DFT results

r²SCAN predicts that Mo$_2$NiW$_3$ in Amm2, orthorhombic (at 8 GPa) has a density of states within about 0.2 eV of the Fermi energy of 1.117 states/eV per atom.

HSE gives AlTaNi2 in P4/mmm a density of states within about 0.2 eV of the Fermi energy of 0.491 states/eV per atom.